Ca3NF3 (space group Pm-3m) / DFT (r2SCAN) / total magnetic moment per atom: 0.0 Bohr magnetons per atom
NaMnTe₂ (sodium manganese telluride) (space group P3̄m1, #164) / DFT (r2SCAN) (remark: the magnetic order is undecided) / total magnetic moment per atom: 1.0 Bohr magnetons per atom
ScNi4Si (space group P63/mmc) / DFT (r2SCAN) / total magnetic moment per atom: 0.0 Bohr magnetons per atom
Na₂Sr₁₀Zn₁₂O₂₂(O₂) (space group P1, #1) / DFT (r2SCAN) / total magnetic moment per atom: 0.0 Bohr magnetons per atom
La₂AlGeO₆ (space group C2/m, #12) / DFT (r2SCAN) / total magnetic moment per atom: 0.0 Bohr magnetons per atom
TiSiAs (space group P4/nmm, #129) / DFT (r2SCAN) / total magnetic moment per atom: 0.0 Bohr magnetons per atom
LaPtO (space group Cmcm) / DFT (r2SCAN) / total magnetic moment per atom: 0.0 Bohr magnetons per atom
Co-Cu-Be compound CoCuBe₂ (space group P4/mmm, #123) / DFT (r2SCAN) / total magnetic moment per atom: 0.0 Bohr magnetons per atom
Sr₂Bi₃FeO₁₂ (strontium bismuth iron oxide) (space group P3̄1m, #162) / DFT (r2SCAN) / total magnetic moment per atom: 0.0 Bohr magnetons per atom
Zn₂Ti₃Se₂S₆ (space group P4₃2₁2, #96) / r²SCAN+rVV10 / total magnetic moment per atom: 0.0 Bohr magnetons per atom
PtIn₁₄Ge₆S₂₈ (space group P1̄, #2) / r²SCANh / total magnetic moment per atom: 0.0 Bohr magnetons per atom
Al2GeO5 (space group Cc) / hybrid DFT (HSE06) / total magnetic moment per atom: 0.0 Bohr magnetons per atom
Er₃Zn₄Si₄ (erbium zinc silicide) (space group Fmm2, #42) / DFT (r2SCAN) (remark: 4f moments left out) / total magnetic moment per atom: 0.0 Bohr magnetons per atom
Th-Ni compound ThNi₃ (space group Immm, #71) / r²SCAN+rVV10 (remark: the magnetic order is undecided) / total magnetic moment per atom: 0.1 Bohr magnetons per atom
Tb-Ga compound TbGa₃ (space group P6₃/mmc, #194) / DFT (r2SCAN) (remark: 4f moments left out) / total magnetic moment per atom: 0.0 Bohr magnetons per atom
LaNb₇O₁₉ (lanthanum niobium oxide) (space group P321, #150) / DFT (r2SCAN) / total magnetic moment per atom: 0.0 Bohr magnetons per atom
Zr-Ta compound ZrTa₂ (space group P6₃/mmc, #194) / DFT (r2SCAN) / total magnetic moment per atom: 0.0 Bohr magnetons per atom
LiAlSn₂F₁₂ (lithium aluminum tin fluoride) (space group P3̄1c, #163) / DFT (r2SCAN) / total magnetic moment per atom: 0.0 Bohr magnetons per atom
rhombohedral YOF / DFT (r2SCAN) / total magnetic moment per atom: 0.0 Bohr magnetons per atom
Rh-Bi compound RhBi₃ (space group Im3̄, #204) / r²SCAN+rVV10 / total magnetic moment per atom: 0.0 Bohr magnetons per atom
Zn₃WN₄ (zinc tungsten nitride) (space group Pnma, #62) / hybrid DFT (HSE06) / total magnetic moment per atom: 0.0 Bohr magnetons per atom
Th-Au-Sn compound Th₃Au₄Sn₄ (space group I4̄2m, #121) / DFT (r2SCAN) / total magnetic moment per atom: 0.0 Bohr magnetons per atom
PtAlSi (platinum aluminum silicide) (space group F4̄3m, #216) / DFT (r2SCAN) / total magnetic moment per atom: 0.0 Bohr magnetons per atom
HfZr₃Mn₄Si₄ (hafnium zirconium manganese silicide) (space group Pm, #6) / DFT (r2SCAN) / total magnetic moment per atom: 0.0 Bohr magnetons per atom
ordered Hg₀.₂₅Zn₀.₇₅Te (space group Pm, #6) / r²SCAN+rVV10 / total magnetic moment per atom: 0.0 Bohr magnetons per atom
Li₅Ag₄AuSc₆In₄O₂₀ (space group C2/m, #12) / DFT (r2SCAN) / total magnetic moment per atom: 0.0 Bohr magnetons per atom
Cu12CdZn5Ge5PoSe24 (space group C2) / hybrid DFT (HSE06) / total magnetic moment per atom: 0.0 Bohr magnetons per atom
NbV₅C₃ (niobium vanadium carbide) (space group C2/m, #12) / DFT (r2SCAN) / total magnetic moment per atom: 0.0 Bohr magnetons per atom
SmRu₂P₂ (samarium ruthenium phosphide) (space group I4/mmm, #139) / DFT (r2SCAN) (remark: 4f moments left out) / total magnetic moment per atom: 0.0 Bohr magnetons per atom
Ba₅Fe₅In₂(SO₄)₁₂ (space group P1̄, #2) / r²SCAN+U (remark: the magnetic order is undecided) / total magnetic moment per atom: 0.1 Bohr magnetons per atom
K₂CN₂ (space group C2/m, #12) / r²SCAN+rVV10 / total magnetic moment per atom: 0.0 Bohr magnetons per atom
Sc₄ZnSb₅ (scandium zinc antimonide) (space group I4/m, #87) / r²SCAN+rVV10 / total magnetic moment per atom: 0.0 Bohr magnetons per atom